{"compound": "PbPt10GeP2", "space_group": "I4/mmm", "method": "LDA", "remark": "doubtful: it includes the strain energy of another functional's geometry", "heat of formation [eV atom⁻¹]": -0.27}